PtAu3In2 in C2/m, (100) surface, 19.0 Å film by OFR2 (remark: doubtful: it includes the strain energy of another functional's geometry) => surface formation energy 0.99 J/m2
MnBiVO5 in P1, #1 by DFT-r2SCAN => largest on-site spin moment 4.240 μB
TiMoTe4 in P-3m1, #164 by vdW-DF2 => DOS within ~0.4 eV of EF 0.376 states/eV per atom
(100) Mg2Rh2Zn surface in P4/mbm, #127, 12.9 Å film by DFT-r2SCAN => surface formation energy 1.74 J/m2
(11-20) RbHgBiBr6 surface in P312, #149, 3.7 Å film by DFT-HSE06 => surface formation energy 0.10 J/m2
(100) Ni2Cu surface in C2/c, #15, 9.5 Å film by DFT-PBEsol => mean nearest-neighbour distance 2.396 Å, geometric slab thickness excluding atomic radii 8.224 Å, smallest interatomic separation 2.356 Å
(100) Rb2UO4 surface in I4/mmm, #139, 6.5 Å film by DFT-HSE06 => surface formation energy 0.55 J/m2
(001) NiTi2O5 surface in Cmcm, #63, 4.9 Å film by LDA+U => largest on-site spin moment 1.706 μB
(001) Pb2PdCl6 surface in P2_1/c, #14, 4.0 Å film by r²SCAN+rVV10 => conduction band minimum below the vacuum level 4.91 eV
Ca7Mg2SN5 in P1, far pair by r²SCAN+D3(BJ) (remark: doubtful: the cells may differ in a second way, such as a distortion that only some of them made, so their differences needn't come from the stated change) => pair interaction energy (negative = attractive) 0.437 eV
Ti8CN4 in R-3m, #166, manganese at the titanium position (Mn(Ti)) (3-fold site), 1 in 16 by DFT-PBEsol => unit-cell edge length a 5.926 Å, cell parameter along the c axis 14.49 Å, average nearest-neighbor distance at the 3-coordinate dopant site 2.015 Å, relative change in volume per atom -1.042 %
Ti6Ge2Si in P31m, #157, neutral vacant germanium site (Va(Ge)), 54-atom cell, from the pure elements by r²SCAN+SOC (remark: doubtful: it includes the strain energy of another functional's geometry) => defect formation enthalpy ΔHf 3.87 eV
SnGe2 in I-4m2, (100) surface, 6.3 Å film, hydrogen-capped by DFT-PBEsol => ionization potential 4.50 eV
KGeH3 in P2_1/m, #11 by DFT-PBEsol => average high-frequency dielectric constant 4.164, n_avg (long-wavelength limit, mean over directions) 2.041
(100) Sr2GaNbO6 surface in I4/m, #87, 11.1 Å film by DFT-r2SCAN => mean nearest-neighbour distance 2.034 Å, geometric slab thickness excluding atomic radii 10.49 Å, smallest interatomic separation 1.819 Å
TaSi2 in P3_212, #153, ruthenium at the silicon position (Ru(Si)), 1 in 18 by r²SCAN+SOC => DOS within ~0.4 eV of EF 0.354 states/eV per atom
BaSrTe2 in R-3m, #166, neutral barium self-interstitial (Ba(i)), 28-atom cell, from the pure elements by PET-OMat-S (machine-learned potential) => defect formation enthalpy ΔHf 2.62 eV
Ni3Ti-type TiPt3, rhenium at the platinum position (Re(Pt)) (site 1 of 2), 1 in 24 by optB88-vdW (remark: doubtful: the average over energy may be far from the value at the Fermi level itself, and can even change the other way) => DOS within ~0.4 eV of EF 0.537 states/eV per atom
La2Cu4GeP3 in P-4m2, #115 by DFT-PBEsol => DOS within ~0.4 eV of EF 0.189 states/eV per atom
(110) HgZnSSe surface in P222_1, #17, 12.2 Å film by WC => conduction band minimum below the vacuum level 4.60 eV
Sr2MgAu, (110) surface slab, about 8 Å thick (on the ordered crystal's own axes), with Ag for the outermost Au by DFT-PBEsol (remark: doubtful) => DOS within ~0.2 eV of EF 0.879 states/eV per atom
(100) Mg4AgCu surface in I422, #97, 9.7 Å film by DFT (LDA) (remark: doubtful: it includes the strain energy of another functional's geometry) => surface formation energy 1.12 J/m2
Ta4CoAl in P4/mcc, #124, neutral cobalt-on-aluminum antisite (Co(Al)), 24-atom cell, from the pure elements by DFT-r2SCAN => defect formation enthalpy ΔHf 0.51 eV
(100) LaAu2GaSi surface in P4/nmm, #129, 8.7 Å film by r²SCAN+D3(BJ) => surface formation energy 1.47 J/m2